LAK on r2SCAN geometries run on amorphous In-Ga-Zn oxide (In:Ga:Zn = 5:1:6), O atom (bonded to 3 In; to 4 In without the defect; 2.69 Å from the defect) at an O vacancy (charge 0; the missing O was bonded to 1 In, 1 Ga and 1 Zn; nearest metals Ga at 1.5 Å, Zn at 1.7 Å, In at 2.4 Å, Zn at 3.2 Å and In at 3.7 Å) (remark: such values missed their lab check; a learned potential made the glass) finished: C_Q(¹⁷O) = 4.74 MHz